We ran DFT-r2SCAN on Cl-for-Si substitution at the (011) twin interface in TiSi2 with the C54 structure (areal solute density 1/1.13 nm⁻², indices referred to a cell with a < b < c) (remark: not checked against measurements) and found that its segregation energy from a substitutional site in bulk TiSi2 (negative if bound) (most stable site) is -0.11 eV.